r2SCAN predicts that interstitial Cl in amorphous Ga-Zn oxide (Ga:Zn = 1:1) (mean over sites) (remark: a learned potential made the glass; not checked against measurements; a lower hop is often missed; one hop doesn't show how mobile it is) has a lowest single-hop barrier (charge -1, Cl moves to another place) of 1.30 eV. HSE06 (relaxed in HSE06) predicts that an O vacancy that has trapped two H in amorphous In–Ga oxide of composition In:Ga = 1:2 (mean across sites) (remark: a learned potential made the glass; not checked against measurements; only 4 of 8 sites gave a value; a larger cell would probably lower r2SCAN's barrier at some sites) has a lowest single-hop barrier (charge 0, from two H on metals to one H on metal and a hydroxyl) of 1.01 eV and a lowest single-hop barrier (charge 0, from two H on metals to H2) of 1.65 eV. HSE06 predicts that interstitial O in amorphous In-Zn oxide (In:Zn = 5:1) (mean over 3 sites with 3 In + 1 Zn around the defect's anion) (remark: a learned potential made the glass; not checked against measurements; it may sooner change its charge at most sites; a lower hop is often missed) has a lowest single-hop barrier (charge -2, the spare oxide ion moves on) of 0.75 eV. r2SCAN predicts that a substitutional chlorine impurity (Cl_O) in amorphous In-Ga-Zn-O of composition In:Ga:Zn = 2:1:1 (mean across sites) (remark: a learned potential made the glass; not checked against measurements; a lower hop is often missed; one hop doesn't show how mobile it is) has a lowest single-hop barrier (charge +1, Cl moves to another place) of 1.76 eV.